Calculated properties

formula & functional & remark & adatom migration barrier for hopping in the most favorable direction [eV] \\
\hline
isolated Co adatom on Mo(110) with 25% Mg in the top layer & GGA-PBEsol & not checked against measurements; functionals disagree on its spin; the added element's arrangement is assumed & 1.333 \\